## MgTi<sub>2</sub>O<sub>4</sub> (Imma)
r2SCAN+U results
rms displacement along one axis at 298 K (Mg): 0.075 Å
rms displacement along one axis at 298 K (Ti): 0.071 Å
rms displacement along one axis at 298 K (O): 0.077 Å

## CuAlCl<sub>4</sub> (Pna2<sub>1</sub>)
r2SCAN+rVV10 results
rms displacement along one axis at 298 K (Cu): 0.189 Å
rms displacement along one axis at 298 K (Al): 0.139 Å
rms displacement along one axis at 298 K (Cl): 0.165 Å

## K<sub>4</sub>P<sub>2</sub>S<sub>6</sub>·4H<sub>2</sub>O (P2<sub>1</sub>/c)
r²SCAN results
rms displacement along one axis at 298 K (K): 0.172 Å
rms displacement along one axis at 298 K (H): 0.213 Å
rms displacement along one axis at 298 K (P): 0.123 Å
rms displacement along one axis at 298 K (O): 0.172 Å
rms displacement along one axis at 298 K (S): 0.150 Å

## CaMg2P2 (P-3m1)
r²SCAN results
rms displacement along one axis at 298 K (Ca): 0.094 Å
rms displacement along one axis at 298 K (Mg): 0.091 Å
rms displacement along one axis at 298 K (P): 0.082 Å